Within HSE06, monoclinic La<sub>2</sub>CoGeO<sub>6</sub> (P2<sub>1</sub>/c) is found to have a largest sphere-integrated Co moment magnitude of 2.62 Bohr magnetons.

Zr2Ir3In2 (R-3m) was studied in r2SCAN, where its elastic constant C<sub>11</sub> equals 256 GPa, its elastic constant C<sub>12</sub> equals 125 GPa, its elastic constant C<sub>13</sub> equals 116 GPa, its elastic constant C<sub>33</sub> equals 239 GPa, its elastic constant C<sub>44</sub> equals 46.9 GPa and its elastic constant C<sub>14</sub> equals 16.4 GPa.